{"formula": "Mg2ZnCdSSe3", "sg": "Cm", "xc": "WC", "remark": "doubtful: it includes the strain energy of another functional's geometry", "energy of formation [eV per atom]": -0.96}
{"formula": "IrCo5Al6", "sg": "Cmmm", "xc": "HSE06", "remark": "doubtful: it includes the strain energy of another functional's geometry", "energy of formation [eV per atom]": -0.57}